Calculated properties

According to HSE06@PBE, ordered Al1.5In0.5O3 (space group #7) has a computed energy band gap of 5.24 eV.
According to revTPSS, Sn on the P site (site 3 of 3) in In3P2As (space group #25) (1 in 8) (remark: doubtful: the moment doesn't fit the electron count, so bands are partly filled on this k-mesh) has a cell spin magnetic moment of 0.638 Bohr magnetons and a maximum local spin moment of 0.135 Bohr magnetons.